| Crystal | Space group | System | Theory | Remark | Result | measured |
|---|---|---|---|---|---|---|
| orthorhombic Ni5Al3 | Cmmm | Au substituting for Ni (next to 6 Al and 6 Ni), 1 out of 20 | PET-OMat-S (machine-learned potential) | - | substitution energy 0.66 eV | - |
| tetragonal ordered Mg0.8Zn0.2Se | I-4m2 | - | DFT-HSE06 | - | calculated band gap 3.27 eV | - |
| tetragonal HfSiO4 | I41/amd | - | PBE0@PBE | - | calculated band gap 8.19 eV | HfSiO4 (amorphous): band gap 6.0 eV |
| Na2LaYSe4 | P2/m | neutral La interstitial, 32-atom cell | DFT-r2SCAN | - | largest shift of a host atom 3.785 Å | - |
| orthorhombic Nb2WSi6 | C222 | - | PET-OMAD-S (machine-learned potential) | - | volume 14.0 Å³ per atom | - |
| monoclinic SrY2Te4 | P2/m | neutral Sr vacancy, 28-site supercell | DFT-HSE06 | - | calculated widest gap near the Fermi level 1.562 eV; calculated gap between filled and empty levels 0.000 eV | - |
| Sr5Ca | Pmmn | Ti substituting for Ca, 1 in 4 | r²SCAN0 | doubtful | calculated widest gap near the Fermi level 0.805 eV; calculated gap between filled and empty levels 0.805 eV; net spin moment of the cell 2 μB | - |
| orthorhombic AgIn5 (010) | Cmmm | 6.5 Å thin film | DFT-HSE06 | - | density of states within about 0.2 eV of the Fermi level 0.577 states/eV per atom | - |
| tetragonal SrMgAu5 | I-4m2 | Cd substituting for Mg, 1 out of 4 | PET-MAD-S 1.6 (machine-learned potential) | - | substitution energy 0.71 eV | - |
| orthorhombic CsK2CdF5 (010) | Immm | 9.6 Å thin film | DFT (LDA) | - | ionization potential 6.67 eV | - |
| tetragonal Fe2Pt5Ni3 | P4/mmm | Cu substituting for Ni (site 1 of 2), 8.33% Cu doping | DFT-PBEsol | - | density of states within about 0.4 eV of the Fermi level 1.244 states/eV per atom; spin polarisation near the Fermi level -25.19 %; net spin moment of the cell 36.33 μB; largest spin moment on one atom 2.912 μB | - |
| triclinic Nb4Ru5Ir | P-1 | - | DFT (LDA) | - | density of states within about 0.2 eV of the Fermi level 0.667 states/eV per atom | - |
| hexagonal Mg3RuPd2Ge3 | P-62m | - | DFT-HSE06 | - | formation energy -0.55 eV per atom | - |
| rhombohedral InSb3SeTe5 | R3m | neutral Se antisite on the Te site (site 4 of 5), 40-site supercell | mBEEF | - | density of states within about 0.4 eV of the Fermi level 0.128 states/eV per atom | - |
| monoclinic SnGeSSe3 | P21/m | - | DFT (LDA) | doubtful: the gap is so narrow that the bands may be crossed or inverted | calculated band gap 0.13 eV | - |
| rhombohedral Y2Rh3Si | R-3m | neutral Y vacancy, 24-atom host supercell, chemical potentials taken from the elemental phases | DFT-PBEsol | - | formation energy 2.36 eV | - |
| Zr2VFe3 | R-3m | Mn substituting for Fe, 1 in 12 | DFT-r2SCAN | doubtful | density of states within about 0.4 eV of the Fermi level 0.795 states/eV per atom; spin polarisation near the Fermi level 5.27 %; net spin moment of the cell 13.26 μB; largest spin moment on one atom 2.330 μB | - |
| Sr3Cr2O8 | C2 | (100) surface, 4.3 Å film | DFT (LDA) | - | density of states within about 0.2 eV of the Fermi level 0.653 states/eV per atom; spin polarisation near the Fermi level 99.99 %; largest spin moment on one atom 0.810 μB | - |
| rhombohedral Co2AgCu (11-20) | R3m | 3.9 Å thin film | EAM (force field) | - | surface energy 1.65 J/m² | - |
| monoclinic BaI2O6 (010) | C2/c | 7.9 Å thin film | DFT-HSE06 | - | ionization potential 7.48 eV | - |
| orthorhombic Mg2PtPd3 (100) | Cmmm | 8.0 Å thin film | DFT-r2SCAN | - | surface energy 1.58 J/m² | - |
| ZrV2Ge2 | P4/mbm | - | DFT-r2SCAN | - | density 7.140 g/cm³; mean distance to the nearest neighbour 2.590 Å; lattice constant a 6.890 Å; lattice constant c 3.316 Å; mean distance from Zr to its 4 nearest neighbours 2.701 Å | - |
| trigonal Pt2Al3 | P-3m1 | Nb substituting for Al (6-fold site), 1 out of 18 | r²SCAN-L | doubtful: it includes the strain energy of another functional's geometry | substitution energy 2.45 eV | - |
| CaPtGe | P21/c | (001) surface, 13.9 Å film | PET-OMAD-S (machine-learned potential) | - | surface energy 1.25 J/m² | - |
| trigonal CsCaSbCl6 | P312 | neutral O interstitial defect, 27-atom host supercell, chemical potentials taken from the elemental phases | MS-B86bl | doubtful: it includes the strain energy of another functional's geometry | formation energy 0.66 eV | - |
| cubic Mg2SiO4 | Fd-3m | Rh substituting for Mg, 1 out of 8 | PBEsol+SOC | - | net spin moment of the cell 0.997 μB; largest spin moment on one atom 0.740 μB; largest orbital moment on one atom, in size 0.050 μB | - |
| rhombohedral ordered InP0.75Sb0.25 | R3m | - | PET-OMat-S (machine-learned potential) | - | formation energy -0.16 eV per atom | - |
| Mo2Se3Te | Pm | neutral Mo vacancy (next to 2 Mo, 5 Se and 1 Te), 24-atom cell, from the pure elements | r²SCAN+D3(BJ) | - | formation energy 3.00 eV | - |
| hexagonal HfCo6Si6 (10-11) | P6/mmm | 3.7 Å thin film | DFT-HSE06 | - | density of states within about 0.2 eV of the Fermi level 0.383 states/eV per atom | - |
| monoclinic Zn3PBrI2 | Pm | Se substituting for P, 1 out of 4 | DFT (LDA) | - | substitution energy 0.67 eV | - |
| orthorhombic Rb2PdO2 | Cmc21 | Cs substituting for Rb (4-fold site), 1 out of 12 | DFT (LDA) | - | calculated widest gap near the Fermi level 1.116 eV; calculated gap between filled and empty levels 1.116 eV | - |
| trigonal Cs2SnCl6 (10-10) | P-3m1 | 18.7 Å thin film | r²SCAN+SOC | - | surface energy 0.13 J/m² | - |